Calculated properties

At the hybrid DFT (HSE06) level, Ti6NiPt [Pm-3] (1 + 1 superlattice) shows a computed band gap of 0.0 eV. According to DFT (PBEsol), GaAlCr5Mo [P-4m2, tetragonal] (2/2 superlattice) has a volume of 12 Å³ per atom. According to vdW-DF3-opt2, LaCuAuGaGe [Imm2] (1 + 1 superlattice) has a volume of 19 Å³ per atom. According to DFT (r2SCAN), Hg3S2Se [Cc] has a mean distance from Hg to its 4 nearest neighbours of 2.608 Å.